Calculated properties

gamma-magnesium orthosilicate, arsenic-on-silicon substitution (AsSi), substituted fraction x = 1/8 by r2SCAN => calculated widest gap near the Fermi level 2.821 eV, calculated gap between filled and empty levels 0.816 eV; vs measured: undoped Mg2SiO4 (forsterite, olivine, Pnma): band gap 8.8 eV (approximate)
Zr3ZnIn2 (space group P4/mmm), Pb substituting for In, 1 in 18 by LDA (remark: doubtful: it includes the strain energy of another functional's geometry) => substitution energy 0.41 eV
CoPdZrSi2 (space group F222) by PET-OMat-S (machine-learned potential) => volume 14.8 Å³ per atom
CaPbO3 (space group Pnma) by MS0 (remark: doubtful: it includes the strain energy of another functional's geometry) => formation energy -1.87 eV per atom
KZrSe2F (space group P2_1/m), (010) facet, film thickness 7.7 Å by PBEsol => surface energy 0.45 J/m²
HfZr3Ti4Al6 (space group Imm2) by PBEsol => volume 17.5 Å³ per atom
CaNb2IrPt (space group Fmm2) by r2SCAN => bulk modulus 144 GPa
HfPd5Zn (space group P4/mmm), neutral Zn-on-Hf antisite, 28-atom cell, from the pure elements by r2SCAN+D3(BJ)-ATM => formation energy 2.65 eV
Ba3PdSn3 (space group P-1), neutral vacancy on the palladium sublattice (VPd), 28 atoms per supercell by HSE06 => density of states within about 0.4 eV of the Fermi level 0.418 states/eV per atom
Cu2GeSSe2 (space group Cmc21) by PBEsol (remark: without LO-TO splitting) => highest zone-center phonon 320 cm⁻¹
BeCd3Te4 (space group I-42m), (100) facet, film thickness 9.4 Å by HSEsol => calculated band gap 1.31 eV
Zr2InN MAX phase, sulfur-on-nitrogen substitution (SN), substituted fraction x = 1/8 by MS0 (remark: doubtful: it includes the strain energy of another functional's geometry) => substitution energy 1.52 eV